First-principles data

When HfNbC (Cm) is calculated with vdW-DF2 (remark: doubtful: the cell and its end members may not have kept one structure), the ΔH_mix relative to Nb2C (P-3m1) and Hf2C (P-3m1) is 4.998 meV/atom.